{"compound": "PtCd4", "space_group": "I4/m", "method": "PBEsol", "volume [Å³ per atom]": 18.4}
{"compound": "orthorhombic Sc₂Co₂Zn", "space_group": "Immm", "method": "PET-OMat-S (machine-learned potential)", "volume [Å³ per atom]": 15.8}
{"compound": "Pd3Au3Ag3InSn5", "space_group": "R3", "method": "HSE06", "volume [Å³ per atom]": 20.6}
{"compound": "trigonal WMoC", "space_group": "P-3m1", "method": "r2SCAN", "volume [Å³ per atom]": 12.5}